First-principles data

In the lab, unstrained SnO2 (P42/mnm) shows a band gap of 3.5 eV (approximate).
Q: What does r²SCAN give for rutile SnO2 in P42/mnm (-4.5% uniaxial strain along [110])?
A: The calculated minimum vertical band gap is 1.988 eV.

Task: estimate the optB86b-vdW result for diindium sulfide in Cmcm (biaxially strained by -1.5% in the (001) plane).
Answer: DOS within ~0.2 eV of EF 0.227 states/eV per atom

Q: What does GFN1-xTB (tight binding) give for Si5C in I-4m2 (biaxially strained by +1.5% in the (001) plane)?
A: The DOS within ~0.2 eV of EF is 0.051 states/eV per atom, the total energy per atom referenced to zero strain is 4.204 meV/atom and the average of the two in-plane principal stresses (tension taken as positive) is 2.572 GPa.

Task: estimate the r²SCAN result for Cs3TeO4F in P-43m (+3% (111) biaxial strain, out-of-plane dimension fixed).
Answer: ε(0) 9

Q: What does r2SCAN+rVV10 give for Hf4AgSnN2 in P-6m2?
A: The formation energy per atom is -1.1 eV/atom.

Task: estimate the PET-OMAD-S (machine-learned potential) result for V3Cr2W7 in Immm (+1.2% biaxial strain in the (100) plane).
Answer: softest optical mode frequency at q = 0 (negative if unstable) 114.3 cm⁻¹

Q: What does TM give for V3Mo3Sn2 in R32?
A: The cell volume per atom is 16 Å^3/atom.

Task: estimate the r²SCAN result for RbNaTeCl6 in P312.
Answer: electron effective mass m* 1.83 m0

Q: What does r2SCAN+D3(BJ) give for NbVMo2Se8 in Pmm2?
A: The softest optical mode frequency at q = 0 (negative if unstable) is 23.91 cm⁻¹.

Q: What does r²SCAN give for Cs2TeCl4Br2 in I4/mmm?
A: The formation energy per atom is -1.5 eV/atom.

Q: What does r²SCAN give for Cu2Co2PtNi in P4/mmm (remark: without LO-TO splitting)?
A: The top zone-centre optical mode is 273 cm⁻¹.

Task: estimate the SOGGA11 result for Sn2GeSe3 in P3m1 (biaxially strained by +1.6% in the (11-20) plane) (remark: doubtful: differences from other cells or methods may come from unequal k-meshes, smearings or other settings).
Answer: softest optical mode frequency at q = 0 (negative if unstable) 73.62 cm⁻¹